{"compound": "tetragonal B2Ta3", "space_group": "P4/mbm", "system": "substitutional Zr impurity at the Ta site (ZrTa) (12-fold site), 1 in 24", "method": "DFT (PBEsol)", "remark": "doubtful: the average over energy may be far from the value at the Fermi level itself, and can even change the other way", "density of states within about 0.4 eV of the Fermi level [states/eV per atom]": 0.315}
{"compound": "tetragonal CoIrTa4", "space_group": "P4/mcc", "method": "r2SCAN-L", "density of states within about 0.4 eV of the Fermi level [states/eV per atom]": 0.871}
{"compound": "monoclinic Ir6Ti5Zn", "space_group": "C2/m", "system": "neutral Zn on the Ti site (ZnTi) (site 3 of 3), 24-atom cell", "method": "r2SCAN+D3(BJ)", "density of states within about 0.4 eV of the Fermi level [states/eV per atom]": 0.481}
{"compound": "ScPdNiSi3", "space_group": "C2/m", "system": "In substituting for Pd, 1 in 8", "method": "HSE06 hybrid DFT", "density of states within about 0.4 eV of the Fermi level [states/eV per atom]": 0.287}
{"compound": "AuAgCu2", "space_group": "Pmmm", "method": "optPBE-vdW", "density of states within about 0.4 eV of the Fermi level [states/eV per atom]": 0.272}
{"compound": "orthorhombic CNZr3", "space_group": "Imm2", "method": "HSE12s", "density of states within about 0.4 eV of the Fermi level [states/eV per atom]": 0.326, "energy of mixing from Zr3N2 and Zr3C2 in the Immm structure [meV/atom]": -27.70}
{"compound": "Ca2Mg3Au2Ga", "space_group": "Cm", "system": "neutral Au vacancy (next to 3 Ca, 1 Ga and 5 Mg), 48-atom cell", "method": "DFT (PBEsol)", "density of states within about 0.4 eV of the Fermi level [states/eV per atom]": 0.496}
{"compound": "monoclinic Ba3Ge2In4", "space_group": "C2/m", "system": "neutral In self-interstitial (In_i), 27-atom cell", "method": "HSE12s", "density of states within about 0.4 eV of the Fermi level [states/eV per atom]": 0.359}
{"compound": "orthorhombic Bi2CY4", "space_group": "Fmmm", "method": "r2SCAN+SOC", "density of states within about 0.4 eV of the Fermi level [states/eV per atom]": 0.684}
{"compound": "monoclinic CGe6Si5", "space_group": "Pm", "system": "neutral Si on the Ge site (SiGe) (site 5 of 6), 72-atom cell", "method": "HSE06 hybrid DFT", "density of states within about 0.4 eV of the Fermi level [states/eV per atom]": 0.027}
{"compound": "cubic Cu3NiTe4", "space_group": "P-43m", "system": "substitutional Se impurity at the Te site (SeTe), 1 in 16", "method": "r2SCAN meta-GGA", "density of states within about 0.4 eV of the Fermi level [states/eV per atom]": 0.712}
{"compound": "rhombohedral Hf2N8Ti5Zr", "space_group": "R3m", "method": "SOGGA", "density of states within about 0.4 eV of the Fermi level [states/eV per atom]": 0.386}
{"compound": "tetragonal MnSi2VY", "space_group": "I-4m2", "system": "neutral Si on the Mn site (Si_Mn), 25-atom cell", "method": "rMS-RPBEl", "remark": "doubtful", "density of states within about 0.4 eV of the Fermi level [states/eV per atom]": 0.478, "spin polarisation near the Fermi level [%]": -9.84, "net spin moment of the cell [μB]": 2.791, "largest spin moment on one atom [μB]": 2.954}
{"compound": "PtS2Se4Ta2", "system": "nanosheet", "method": "DFT-LDA", "density of states within about 0.4 eV of the Fermi level [states/eV per atom]": 0.158}
{"compound": "cubic CLu8NO6", "space_group": "Fm-3m", "method": "r2SCAN meta-GGA", "density of states within about 0.4 eV of the Fermi level [states/eV per atom]": 0.255, "energy of mixing from Lu4NO3 and Lu4CO3 in the Pm-3m structure [meV/atom]": -4.286}
{"compound": "Zr6SnGeSi2", "space_group": "Amm2", "method": "TPSS", "density of states within about 0.4 eV of the Fermi level [states/eV per atom]": 0.739}
{"compound": "hexagonal GePdPt", "space_group": "P63mc", "method": "r2SCAN+D3(BJ)", "density of states within about 0.4 eV of the Fermi level [states/eV per atom]": 0.319}
{"compound": "hexagonal CGa2Ti6", "space_group": "P-62m", "system": "substitutional Nb impurity at the Ti site (NbTi) (14-fold site), 1 in 18", "method": "DFT (PBEsol)", "density of states within about 0.4 eV of the Fermi level [states/eV per atom]": 0.893}
{"compound": "monoclinic Ag2Cu5NiRu4", "space_group": "Cm", "method": "DFT (PBEsol)", "density of states within about 0.4 eV of the Fermi level [states/eV per atom]": 1.165, "energy of mixing from Ru2AgCu3 and Ru2AgNi3 in the Amm2 structure [meV/atom]": 1.867}
{"compound": "cubic triiron silicide", "space_group": "Fm-3m", "system": "substitutional Li impurity at the Si site (LiSi), 1 in 8", "method": "r2SCAN meta-GGA", "density of states within about 0.4 eV of the Fermi level [states/eV per atom]": 0.741, "spin polarisation near the Fermi level [%]": -45.04, "largest spin moment on one atom [μB]": 2.658}
{"compound": "orthorhombic LaNi2Pd2Pt", "space_group": "Cmmm", "method": "AM05", "density of states within about 0.4 eV of the Fermi level [states/eV per atom]": 1.012}
{"compound": "monoclinic MgScZn3", "space_group": "P21/m", "system": "neutral Mg on the Zn site (MgZn) (3-fold site), 40-atom cell", "method": "DFT-LDA", "density of states within about 0.4 eV of the Fermi level [states/eV per atom]": 0.526}
{"compound": "trigonal Ca3Ga3Ge2Pd", "space_group": "P31m", "method": "r2SCAN+D3(BJ)-ATM", "density of states within about 0.4 eV of the Fermi level [states/eV per atom]": 0.306}
{"compound": "C15 TaV2", "space_group": "Fd-3m", "system": "substitutional Co impurity at the vanadium site (Co_V), 1 in 16", "method": "HISS", "density of states within about 0.4 eV of the Fermi level [states/eV per atom]": 0.489}